| Crystal | Symmetry | Case | experimental value | Functional | Remark | Result |
|---|---|---|---|---|---|---|
| ZrTi2N3 (zirconium titanium nitride) | P-3m1 | neutral V_Zr, 24 atoms per supercell, pure elements as reference | - | SevenNet-0 (machine-learned potential) | - | formation energy 2.92 eV |
| Sr2CuO2I2 | I4/mmm | - | - | PBE+D3(BJ) | - | formation energy from the elements -1.92 eV/atom |
| cubic aluminum monophosphide | - | - | - | GFN1-xTB (tight binding) | - | V/N 21.5 A^3/atom |
| Ti6C5N | P-3m1 | - | - | rSCAN | - | D(E) averaged from about 0.4 eV below to about 0.4 eV above EF 0.186 states/eV per atom |
| Nb-W compound NbW | Cmme | (010) facet, film 6.8 angstroms in thickness | - | PET-OMAD-S (machine-learned potential) | - | surface energy 2.82 J/m² |
| AlN (aluminium nitride) | - | two-dimensional structure | - | rSCAN | - | electron affinity 2.22 eV |
| Ag-Al compound AgAl6 | C2/m | Cu_Ag, 1 in every 4 substituted | - | GGA-PBE | doubtful | D(E) averaged from about 0.4 eV below to about 0.4 eV above EF 0.365 states/eV per atom |
| (110) chalcopyrite silver gallium disulfide surface | I-42d | film 6.0 angstroms in thickness | - | revPBE | - | electron affinity 4.00 eV |
| ThRu2Ge2 | I4/mmm | - | - | r²SCAN | - | lattice constant a 4.286 Å; c-axis length 9.924 Å |
| FePCl | Pmn21 | S substituting for Cl, 25% S | - | TPSS | - | net spin magnetic moment per cell 1 μB; largest single-site spin moment (m_max) 0.627 μB |
| HfSnS2Se2 | P2/m | two-dimensional structure, 3-layer stack | - | DFT-LDA | - | work function φ 6.13 eV |
| beta-indium(II) selenide | - | neutral In_Se, supercell of 32 atoms | - | HSE | - | computed highest occupied to lowest unoccupied eigenvalue gap 0.000 eV; largest single-site spin moment (m_max) 0.186 μB |
| (100) La3SiI5 surface | P-1 | film 7.8 angstroms in thickness | - | PBEsol+D3 | doubtful: it includes the strain energy of another functional's geometry | surface energy 0.38 J/m² |
| Ta-W-Mo compound TaWMo3 | Cm | - | - | EAM (force field) | - | bulk modulus K 263 GPa |
| Ga8Se5S3 | - | neutral V_S (site 1 of 3) in a sheet, supercell of 32 atoms | - | PBEsol+D3(BJ) | - | electron affinity 4.86 eV |
| W3MoS5Se3 | P3m1 | Sb_Se (site 1 of 3), 1 in every 9 substituted | - | DFT-LDA | doubtful: it includes the strain energy of another functional's geometry | substitutional energy 2.18 eV |
| MgZn2Cd2O5 (magnesium zinc cadmium oxide) | Cm | - | - | r²SCAN | doubtful: it includes the strain energy of another functional's geometry | formation energy from the elements -1.70 eV/atom |
| quartz (silicon(IV) oxide) | P3_121 | (0001) facet, film 16.4 angstroms in thickness | SiO2 (quartz, P3121): mean surface energy 0.78 J/m² (powder) | GGA-PBE | doubtful: it includes the strain energy of another functional's geometry | surface energy 2.29 J/m² |
| PdTe2 (palladium ditelluride) | - | thin film exposing the (10-10) face, thickness t ≈ 11 Å | - | GGA-PBEsol | - | work function φ 4.91 eV |
| (111) diamond cubic elemental silicon surface | - | H-terminated 12.6 Å slab | - | r²SCAN | - | E_vac − E_VBM 4.90 eV |
| BaSrZrRuO6 | Pmmm | - | - | WC | doubtful: it includes the strain energy of another functional's geometry | formation energy from the elements -2.76 eV/atom |
| WSTe | P63mc | sheet, 3 layers | - | PET-OMat-S+D3(BJ) (machine-learned potential) | - | cleavage energy 0.65 J/m² |
| InGaZnO4 | R3m | (11-20) surface, 8.3 Å film | - | GGA-PBE | doubtful: it includes the strain energy of another functional's geometry | surface energy 0.97 J/m² |
| Ni (nickel) | Fm-3m | (001) facet, film 14.1 angstroms in thickness | - | GGA-PBE | - | D(E) averaged from about 0.2 eV below to about 0.2 eV above EF 1.731 states/eV per atom; spin polarisation of the electronic states near the Fermi level -80.88 %; largest single-site spin moment (m_max) 0.718 μB |